First-principles data

Within r2SCAN, the (01-11) surface of NbCr2C2 in P-3m1 is found to have an E_surf of 2.15 J m-2.
Si3Ta4 (2 1 1) in I-43d was studied in r2SCAN, where its E_surf equals 2.06 J m-2.
The (11-22) surface of Ta2MnCo3 in P63/mmc was studied in r²SCAN+rVV10, where its E_surf equals 3.03 J m-2.
Within r2SCAN, the (30-1) surface of Mn5PdPt4 in C2/m is found to have an E_surf of 2.00 J m-2.
Within r2SCAN, the (110) surface of LiTa3N4 in Pnnm is found to have an E_surf of 2.34 J m-2.
Within r²SCAN+U, Cr6La6O17 (1 0 1) in C2 is found to have an E_surf of 1.64 J m-2.
Within r2SCAN, the (1 0 0) surface of AgInS2 (silver indium sulfide) in Fd-3m is found to have an E_surf of 0.39 J m-2.
Within r2SCAN, AlCo4Mn3 (1 0 0) in Im-3m is found to have an E_surf of 2.26 J m-2.